## Mn7Co (R-3m)
r2SCAN results
bulk elastic modulus: 87 GPa

## NiAlGe (F-43m)
MACE-MPA-0 (machine-learned potential) results
GH: 48.10 GPa
E_VRH: 127.0 GPa
elastic constant C11: 164.3 GPa
elastic constant C12: 94.65 GPa
elastic constant C44: 59.71 GPa
Poisson's ratio (Hill): 0.320

## Sr2PtIn3Ga4 (P-4m2)
PET-OMat-S (machine-learned potential) results
ΔEf: -0.41 eV/atom

## TiCuB (P-3m1)
RPA@r2SCAN results
ΔEf: -0.43 eV/atom

## LiAs3O8 (C2/m)
B3PW91 results
computed Eg (direct): 3.427 eV

## Hf2TiS4Se2 (P3m1)
PET-MAD-S 1.6+D3(BJ) (machine-learned potential) results
wavenumber of the lowest-lying optical phonon at the Brillouin zone centre (negative if imaginary): 18.68 1/cm

## Y2Ag2Cd3 (C2/m), on the lattice of Y2Ag2Al3
LDA results
computed bandgap energy: 0.00 eV

## Pb3STeSe (C2/m), +2.4% biaxial strain in the (100) plane, other dimensions held
HSE06 results
remark: doubtful
hole conductivity effective mass (directional harmonic mean): 0.183 m_e

## Hf2Rh3 (I4/mmm)
r2SCAN results
N(E) within ~0.2 eV of EF: 0.577 states/eV per atom

## MnCu14Al (P4/mmm)
mTASK results
N(E) within ~0.4 eV of EF: 0.259 states/eV per atom
degree of spin polarisation around EF: -3.59 %
largest local magnetic moment (spin contribution): 4.325 Bohr magnetons

## Po3Sb2 (R-3m)
r2SCAN+D3(BJ) results
ΔEf: -0.05 eV/atom

## CF2OS (P21/c), -1.5% biaxial strain in the (010) plane
LDA results
computed Eg (direct): 3.314 eV

## SnMoS2Te2 (P-6m2)
HSE06 results
remark: doubtful: it includes the strain energy of another functional's geometry
ΔEf: -0.19 eV/atom

## Mn4Co3Ni (P4/mmm)
MEAM (force field) results
atomic volume: 11.4 Å^3/atom

## CoNiGeSi3 (R3m)
HSE12+SOC results
atomic volume: 12.9 Å^3/atom

## Mo3Co2Cu3 (R32), on the lattice of Mo3Ir2Cu3
r2SCAN+rVV10 results
N(E) within ~0.2 eV of EF: 0.617 states/eV per atom
degree of spin polarisation around EF: -16.99 %
largest local magnetic moment (spin contribution): 1.455 Bohr magnetons

## Co9B2Ge4 (I-42m)
PBEsol results
ΔEf: -0.29 eV/atom

## Ti2S3Te (P3m1)
optB88-vdW results
computed bandgap energy: 0.00 eV

## PdPt2Al (P4/mmm)
EAM (force field) results
bulk elastic modulus: 229 GPa

## Ba2LaNbO6 (C2/m), -3% uniaxial strain along [010]
HSE06 results
computed bandgap energy: 4.65 eV

## MnCo2Zn3 (Cmmm), -0.5% biaxial strain in the (001) plane
PBEsol results
computed bandgap energy: 0.00 eV

## VHg2 (I4/mmm)
PBEsol results
ρ: 13.89 g/cm3
mean NN distance: 2.847 Å
a-axis lattice constant: 2.925 Å
lattice parameter c: 12.64 Å
mean distance between the mercury site and the 10 closest atoms: 2.943 Å

## CrPtF6 (P-31c)
MACE-MPA-0 (machine-learned potential) results
atomic volume: 13.0 Å^3/atom

## Ba2CoPO6 (Fm-3m), no spin
PBEsol results
a-axis lattice constant: 7.648 Å
ρ: 6.839 g/cm3
mean NN distance: 1.987 Å